HSE06 run on elemental silicon-I, Pd_Si center, charge +1, spin 1/2, about C3v symmetry, nucleus: Pd with 4 Si at 2.38 to 2.40 Å, part of the defect, 2.4 Å from the atom with the most spin (remark: transition-metal guests' couplings missed their lab check; the orbital term is left out, and may be large) finished: isotropic ¹⁰⁵Pd hyperfine coupling a = -2.29 MHz, ¹⁰⁵Pd axial hyperfine constant b (with A∥ = a + 2b) = -24.3 MHz